DFT results

| crystal | symmetry | system | functional | remark | result |
|---|---|---|---|---|---|
| Au3PTe2S2 | Pc | - | PBE0 | - | calculated E_g^dir 1.774 eV |
| NiCoCr₄B₄ | Pmmm, orthorhombic | (100) plane strained biaxially by -2% | OFR2 | - | mean density of states in a window of roughly ±0.2 eV centred on E_F 0.675 states/eV per atom |
| ordered Ba₀.₅Sr₀.₅AgP | P3̄m1, trigonal | - | r2SCAN | - | calculated E_g^dir 0.695 eV |
| YC | P6̄m2, hexagonal | - | SevenNet-l3i5 (machine-learned potential) | - | E − E(Cmcm) 335.6 meV atom⁻¹ |
| Sr2TeBr2 | R-3m | - | MACE-MPA-0+D3(BJ) (machine-learned potential) | - | mean atomic volume 36 A^3/atom |
| Cu₄PtSr | P6̄m2, hexagonal | - | LDA | doubtful: it includes the strain energy of another functional's geometry | enthalpy of formation -0.2 eV atom⁻¹ |
| C₁₂H₁₁Cl₃CoN₆ | P1̄, triclinic | - | RS-DDH | - | calculated E_g 5.0 eV |
| ordered YIn₀.₅Ga₀.₅CO | P3m1, trigonal | - | SevenNet-0+D3(BJ) (machine-learned potential) | - | enthalpy of formation -1.3 eV atom⁻¹ |
| GaScBi2 | Ama2 | on the lattice of GaAlBi2 | HSE06 | - | calculated E_g 0.8 eV |
| BiSbO₄ | I4₁/amd, tetragonal | - | r2SCAN | - | incompressibility 121 GPa |
| TaHfScO₆ | P3̄1c, trigonal | (0001) plane strained biaxially by -0.75% | SCAN | - | calculated E_g 4.0 eV |
| ordered In₀.₅Al₃.₅NP₃ | Pmm2, orthorhombic | ε_[010] = +2.4%, uniaxial | GFN1-xTB (tight binding) | - | strain energy per atom 2.967 meV atom⁻¹; uniaxial stress (+ tensile, − compressive) 1.911 GPa |